Within DFT (r2SCAN), Fe₆CoPd₁₂ in R3̄, No. 148 is found to have a plasma frequency ωp of 5.11 eV, a vF,rms of 4.77 ×10⁵ m/s, a ρ0λ product of 13.5 ×10⁻¹⁶ Ω m², a smallest principal plasma frequency of 5.03 eV, a maximum plasma frequency of 5.28 eV and a best-axis ρλ of 12.6 ×10⁻¹⁶ Ω m². Within DFT (r2SCAN), Mg₄NiCu₂ in R3̄m, No. 166 is found to have a plasma frequency ωp of 5.67 eV, a vF,rms of 7.12 ×10⁵ m/s, a ρ0λ product of 11.6 ×10⁻¹⁶ Ω m², a smallest principal plasma frequency of 4.96 eV, a maximum plasma frequency of 5.99 eV and a best-axis ρλ of 10.7 ×10⁻¹⁶ Ω m². Within DFT (r2SCAN), PdAsS in P213 is found to have a plasma frequency ωp of 2.89 eV, a vF,rms of 3.24 ×10⁵ m/s and a ρ0λ product of 21.7 ×10⁻¹⁶ Ω m². Mg₂Ir₃Sn in P3̄m1, No. 164 was studied in DFT (r2SCAN), where its plasma frequency ωp equals 5.80 eV, its vF,rms equals 10.2 ×10⁵ m/s, its ρ0λ product equals 15.3 ×10⁻¹⁶ Ω m², its smallest principal plasma frequency equals 5.45 eV, its maximum plasma frequency equals 5.96 eV and its best-axis ρλ equals 14.4 ×10⁻¹⁶ Ω m². La₂Pd₄GeSi₃ in P4̄m2, No. 115 was studied in DFT (r2SCAN), where its plasma frequency ωp equals 4.65 eV, its vF,rms equals 5.54 ×10⁵ m/s, its ρ0λ product equals 13.2 ×10⁻¹⁶ Ω m², its smallest principal plasma frequency equals 2.83 eV, its maximum plasma frequency equals 5.34 eV and its best-axis ρλ equals 10.2 ×10⁻¹⁶ Ω m². YPtAl₅ in P4/mmm, No. 123 was studied in DFT (r2SCAN), where its plasma frequency ωp equals 5.16 eV, its vF,rms equals 8.10 ×10⁵ m/s, its ρ0λ product equals 15.7 ×10⁻¹⁶ Ω m², its smallest principal plasma frequency equals 3.71 eV, its maximum plasma frequency equals 5.75 eV and its best-axis ρλ equals 12.9 ×10⁻¹⁶ Ω m². Sr₂ScZrO₆ in P2₁/c, No. 14 was studied in DFT (r2SCAN), where its plasma frequency ωp equals 1.17 eV, its vF,rms equals 1.05 ×10⁵ m/s, its ρ0λ product equals 40.5 ×10⁻¹⁶ Ω m², its smallest principal plasma frequency equals 1.11 eV, its maximum plasma frequency equals 1.20 eV and its best-axis ρλ equals 38.0 ×10⁻¹⁶ Ω m². ErSi (erbium monosilicide) in Pnma, No. 62 was studied in DFT (r2SCAN), where its plasma frequency ωp equals 3.80 eV, its vF,rms equals 5.24 ×10⁵ m/s, its ρ0λ product equals 18.3 ×10⁻¹⁶ Ω m², its smallest principal plasma frequency equals 2.47 eV, its maximum plasma frequency equals 5.41 eV and its best-axis ρλ equals 9.18 ×10⁻¹⁶ Ω m². Within DFT (r2SCAN), NbFe₂Ru in F4̄3m, No. 216 is found to have a plasma frequency ωp of 2.83 eV, a vF,rms of 3.53 ×10⁵ m/s, a ρ0λ product of 24.6 ×10⁻¹⁶ Ω m² and a transport spin polarization Pt of 49 %. Within DFT (r2SCAN), MgAg₆Au in P4/mmm, No. 123 is found to have a plasma frequency ωp of 7.47 eV, a vF,rms of 11.8 ×10⁵ m/s, a ρ0λ product of 10.7 ×10⁻¹⁶ Ω m², a smallest principal plasma frequency of 7.12 eV, a maximum plasma frequency of 7.63 eV and a best-axis ρλ of 10.2 ×10⁻¹⁶ Ω m². BaRh₆SiSb₃ in P6̄m2, No. 187 was studied in DFT (r2SCAN), where its plasma frequency ωp equals 3.18 eV, its vF,rms equals 4.33 ×10⁵ m/s, its ρ0λ product equals 22.2 ×10⁻¹⁶ Ω m², its smallest principal plasma frequency equals 3.16 eV, its maximum plasma frequency equals 3.20 eV and its best-axis ρλ equals 21.8 ×10⁻¹⁶ Ω m². Hf₃Fe in Immm, No. 71 was studied in DFT (r2SCAN), where its plasma frequency ωp equals 3.17 eV, its vF,rms equals 3.31 ×10⁵ m/s, its ρ0λ product equals 17.9 ×10⁻¹⁶ Ω m², its smallest principal plasma frequency equals 2.43 eV, its maximum plasma frequency equals 4.09 eV and its best-axis ρλ equals 11.2 ×10⁻¹⁶ Ω m².